DFT results

| formula | symmetry | system | theory | result |
|---|---|---|---|---|
| CaTe₂O₅ | P2₁/c | - | r²SCAN | field gradient Vzz (Ca) 2.68 ×10²¹ V/m²; field gradient's asymmetry (Ca) 0.64; quadrupole coupling size (Ca) 2.64 MHz; highest NQR line (Ca) 0.542 MHz |
| BaLaInO4 | P21/c | - | r²SCAN | gap slope with pressure 52.1 meV/GPa; theoretical gap slope with log volume -5.68 eV; hydrostatic bulk modulus 109 GPa |
| C₁₀H₈Hg₂N₆S₄ | C2/c | - | r²SCAN+rVV10 | gap slope with pressure -56.3 meV/GPa; theoretical gap slope with log volume 0.81 eV; theoretical least direct gap slope with log volume 0.81 eV; hydrostatic bulk modulus 14.4 GPa |
| MnPdAuZn | I-4m2 | - | r²SCAN | mean Bader basin volume (Mn) 11.1 Å³; mean Bader basin volume (Pd) 17.2 Å³; mean Bader basin volume (Au) 20.0 Å³; mean Bader basin volume (Zn) 12.0 Å³ |
| LaGd2Mg3Pd2Au | Amm2 | 155Gd Mössbauer spectrum | r²SCAN | isomer shift against a source in SmPd3 (Gd) 0.23 mm/s; quadrupole coupling (Gd) -1.89 mm/s; field gradient Vzz (Gd) -4.30 ×10²¹ V/m²; field gradient's asymmetry (Gd) 0.42 |
| Pu₂NpTl₂S₆ | C2/m | - | r²SCAN+rVV10 | formation energy -1.6 eV/atom |
| TiCe₃Tl₃S₈ | R-3m | - | r²SCAN+rVV10 | field gradient Vzz (Tl) -8.75 ×10²¹ V/m²; field gradient's asymmetry (Tl) 0.36; field gradient Vzz (Ti) -0.91 ×10²¹ V/m²; field gradient's asymmetry (Ti) 0.04; quadrupole coupling size (Ti) 5.44 MHz; highest NQR line (Ti) 1.16 MHz |
| Pt₉RuMg₂ | P4/mmm | - | r²SCAN | sizes of spin moments (with spin-orbit coupling, Ru) 1.78 μB |
| AlScSr₂Te₅ | Cmc2₁ | - | r²SCAN+rVV10 | formation energy -1.5 eV/atom |
| AuCu₂Ge | Pnma | - | r²SCAN | states at Fermi level with spin-orbit coupling 0.27 per eV per atom |
| ZrNb3Rh6 | P21/m | - | r²SCAN | theoretical band gap 0.0 eV |
| La2AgAu3 | Fmmm | - | r²SCAN | permittivity at 633 nm (ε1) -7.7; permittivity at 633 nm (ε2) 7.5 |
| C₁₈H₂₂CoN₄O₁₆ | P-1 | - | r²SCAN+rVV10 | nearest neighbours (H–O) 0.99 Å; nearest neighbours (H–C) 1.08 Å; nearest neighbours (N–O) 1.22 Å; nearest neighbours (C–O) 1.25 Å; nearest neighbours (C–C) 1.38 Å; nearest neighbours (Co–O) 2.04 Å |
| CdHg₂Th | Fm-3m | - | r²SCAN | states at Fermi level with spin-orbit coupling 0.33 per eV per atom |
| C₁₇H₁₆ClNO₂ | P-1 | - | r²SCAN+rVV10 shifted to the HSE06 gap | refractive index at long wavelengths 1.77; electronic permittivity 3.15; refractive index at 589 nm 1.83; birefringence at long wavelengths 0.230; birefringence at 589 nm 0.262; Abbe number 19 |
| ReK₂Rb₂CsO₆ | C2/m | - | r²SCAN | electron density of states mass 2.1 m_e; effective density of conduction states at 300 K 7.8e+19 per cm³; distance to the next conduction band 0.24 eV; hole mass 6.2 m_e; hole density of states mass 16 m_e; effective density of valence states at 300 K 1.6e+21 per cm³ |